| crystal | symmetry | case | expt. | functional | result |
|---|---|---|---|---|---|
| GaAlB2N4 | P3m1, no. 156 | neutral B(Ga) center, periodic cell with 32 atoms | - | DFT (LDA) | average displacement of first-nearest-neighbor atoms away from the defect site -0.228 Å; maximum change in position of a host atom 0.312 Å |
| CdGeAs2 | Amm2, no. 38 | Al(Ge) center (site 2 of 2), 1/8 substitution | - | DFT (r2SCAN) | density of states within about 0.4 eV of the Fermi energy 0.259 states/eV per atom |
| (001)-oriented rock-salt AgCl surface | Fm-3m, no. 225 | 14.0 Å thick | AgCl (Fm-3m): ionisation energy 7.55 eV (UPS) | PBE+D3 | ionization energy 5.51 eV |
| (100)-oriented CoB surface | Pnma, no. 62 | 12.9 Å thick | - | DFT-PBE | average nearest-neighbor distance ⟨dNN⟩ 1.940 Å; geometric slab thickness excluding atomic radii 11.81 Å; shortest interatomic distance d_min 1.801 Å |
| B3P2N | Cmc21, no. 36 | - | - | DFT-PBE | electron effective mass 0.37 m_0 |
| Mo3CP2 | R32, no. 155 | B(C) center, 1/4 substitution | - | DFT-PBEsol | energy of substitution -0.94 eV |
| (100)-oriented TaWMo surface | I4mm, no. 107 | 4.8 Å thick | - | r2SCAN+rVV10 | density of states within about 0.2 eV of the Fermi energy 1.094 states/eV per atom |
| NaGe3P3 | Pmc21, no. 26 | neutral V(P) center (site 3 of 3), periodic cell with 28 atoms | - | HSE06@PBE | net magnetic moment of the simulation cell (spin only) 1 Bohr magnetons |
| (11-20)-oriented ordered HgSe0.4Te0.6 surface | R3m, no. 160 | 9.2 Å thick | - | DFT-PBE | specific surface energy 0.08 J m-2 |
| B2 RuTi | Pm-3m | (110) surface, 6.5 Å film | - | DFT-PBE | density of states within about 0.2 eV of the Fermi energy 0.766 states/eV per atom |
| MnCoGe2 | P6/mmm | - | - | DFT (LDA) | calculated Eg 0.00 eV |
| Al6PAs5 | P3m1, no. 156 | neutral V(As) center (site 1 of 5), periodic cell with 36 atoms | - | PBE+D3 | calculated maximum gap around the Fermi energy 0.570 eV; calculated E_gap (HOMO-LUMO) 0.000 eV |